Computed values

a regular Si-Si bond with added H near the interface of Si4O5N2 on Si(001), 1.0 Å into the Si from interface 1 by r²SCAN (remark: one site in one model; the defect moves or rebonds away from this site; not checked against measurements) → binding energy E_b vs. H_i located 5.5 Å into the Si (E_F at the Si CBM, positive = bound) 0.63 eV